When CdAs2 (I4122) is calculated with PET-OMAD-S (machine-learned potential), the volume is 24.8 Å^3/atom. We ran SCAN on a neutral palladium vacancy (V(Pd)) in PdFeSi4 (R-3m) (24-atom cell, chemical potentials of the pure elements) (remark: doubtful: it includes the strain energy of another functional's geometry) and found that its formation enthalpy is 3.05 eV. When a neutral oxygen vacancy (V(O)) (site 1 of 4) in Zn3MgO4 (Pm) (32-atom cell, chemical potentials of the pure elements) is calculated with GGA-PBE (remark: doubtful: it includes the strain energy of another functional's geometry), the formation enthalpy is 3.30 eV. We ran GGA-PBEsol on the (010) surface of In3PAsSb (Cm) (film 4.4 angstroms in thickness) and found that its surface formation energy is 0.45 J m-2.